SevenNet-0+D3(BJ) (machine-learned potential) gives OsRuFe2P8 (C2/m) (+2% uniaxial strain along [001], other dimensions held) a lowest ω_opt(Γ) (< 0 if imaginary) of -156.9 cm⁻¹.
r2SCAN meta-GGA gives chalcopyrite MgSiN2 a lowest ω_opt(Γ) (< 0 if imaginary) of 301.4 cm⁻¹, an average high-frequency dielectric constant of 4.156, a polarization-averaged long-wavelength refractive index of 2.039 and an optical birefringence (extraordinary minus ordinary) of 0.065.
DFT-LDA gives SnFBr (C2/m) (at 6 GPa) a lowest ω_opt(Γ) (< 0 if imaginary) of 46.89 cm⁻¹.
HSE06 hybrid DFT gives V2Mn3 (I4/mmm) (remark: doubtful: a missing or small moment may come from starting with too little spin, or none) a lowest ω_opt(Γ) (< 0 if imaginary) of 173.9 cm⁻¹.
DFT (PBEsol) gives YLaAl2Si2 (P-3m1) a lowest ω_opt(Γ) (< 0 if imaginary) of 114.9 cm⁻¹, a phonon-limited basal-plane resistivity at room temperature of 21.92 μΩ·cm, a phonon-induced electrical resistivity in the c direction at room temperature of 35.25 μΩ·cm, a total EPC strength λ of 0.172 and an electronic MFP λ_e (T = 300 K) of 14.89 nm.
DFT-LDA predicts that S (C2221) has a lowest ω_opt(Γ) (< 0 if imaginary) of 89.45 cm⁻¹.
PET-OMAD-S (machine-learned potential) predicts that TiIrAgCu (F-43m) has a lowest ω_opt(Γ) (< 0 if imaginary) of 124.7 cm⁻¹.
r2SCAN meta-GGA predicts that Pb2BiNbO6 (P4/mmm) has a lowest ω_opt(Γ) (< 0 if imaginary) of -233.6 cm⁻¹.
r2SCAN meta-GGA gives V2Pt3Zn (P4/mmm) (+1.5% uniaxial strain along [001]) a lowest ω_opt(Γ) (< 0 if imaginary) of 62.25 cm⁻¹.
r2SCAN meta-GGA predicts that CaMo2O4 (I41/amd) (+2.4% uniaxial strain along [100]) has a lowest ω_opt(Γ) (< 0 if imaginary) of -170.3 cm⁻¹.
HSE06+D3(BJ) predicts that Sc3VO4Br4 (Fmm2) has a lowest ω_opt(Γ) (< 0 if imaginary) of 51.50 cm⁻¹.
r2SCAN meta-GGA gives TiNbVW (F-43m) (at 4.5 GPa) a lowest ω_opt(Γ) (< 0 if imaginary) of 171.2 cm⁻¹.
r2SCAN+D3(BJ) gives Ba2AsPS6 (R3) (on the lattice of Ca2AsPS6) a lowest ω_opt(Γ) (< 0 if imaginary) of -72.96 cm⁻¹.
PET-OMAD-S (machine-learned potential) gives BaMgAl (I4/mmm) (+1% uniaxial strain along [110]) a lowest ω_opt(Γ) (< 0 if imaginary) of 64.13 cm⁻¹.
DFT (PBEsol) gives Ba2MgO2Cl2 (C2/m) a lowest ω_opt(Γ) (< 0 if imaginary) of 36.71 cm⁻¹, an average high-frequency dielectric constant of 3.561 and a polarization-averaged long-wavelength refractive index of 1.887.
HSE06 hybrid DFT gives La2IrTe (R-3m) a lowest ω_opt(Γ) (< 0 if imaginary) of 74.95 cm⁻¹.
DFT (PBEsol) predicts that Ba2NiLi (R3m) has a lowest ω_opt(Γ) (< 0 if imaginary) of 43.14 cm⁻¹.
HSE06 hybrid DFT predicts that CaCu2SiSe2Te2 (C2) has a lowest ω_opt(Γ) (< 0 if imaginary) of 36.54 cm⁻¹.
HISS gives Pd3Ge (Pm-3m) (on the lattice of Pd3Sn) a lowest ω_opt(Γ) (< 0 if imaginary) of -79.33 cm⁻¹.
DFT (PBEsol) predicts that BaCaGa (I4mm) has a lowest ω_opt(Γ) (< 0 if imaginary) of 81.68 cm⁻¹, a phonon-limited basal-plane resistivity at room temperature of 33.32 μΩ·cm, a phonon-induced electrical resistivity in the c direction at room temperature of 65.19 μΩ·cm, a total EPC strength λ of 0.397 and an electronic MFP λ_e (T = 300 K) of 5.319 nm.
r2SCAN meta-GGA predicts that Ca2GdO3 (P-3m1) (remark: not the ground state) has a lowest ω_opt(Γ) (< 0 if imaginary) of 124.7 cm⁻¹.
DFT (PBEsol) predicts that K4Cu4SeS3 (Imm2) (+2.4% biaxial strain in the (010) plane, other dimensions held) has a lowest ω_opt(Γ) (< 0 if imaginary) of 55.00 cm⁻¹.
r2SCAN+D4 gives Si2CN4 (Aea2) (-1% biaxial strain in the (001) plane) a lowest ω_opt(Γ) (< 0 if imaginary) of 80.53 cm⁻¹, an average high-frequency dielectric constant of 3.352 and a polarization-averaged long-wavelength refractive index of 1.831.
PET-OMat-S (machine-learned potential) gives AlInGa2N2As2 (Pm) (+4.5% biaxial strain in the (001) plane) a lowest ω_opt(Γ) (< 0 if imaginary) of 77.31 cm⁻¹.